DFT results

WTeO6 in P21/c / r²SCAN / energy spacing of the two uppermost valence bands: 0.00 eV
Cs2CeHo2Se6 in C2/m / r2SCAN+rVV10 / energy spacing of the two uppermost valence bands: 0.01 eV